DFT results

| formula | space group | theory | minimum Ag–As interatomic distance [Å] | minimum Na–As interatomic distance [Å] | minimum Cs–As interatomic distance [Å] |
|---|---|---|---|---|---|
| CsNaAgAs | P21/m | r2SCAN+rVV10 | 2.54 | 2.96 | 3.60 |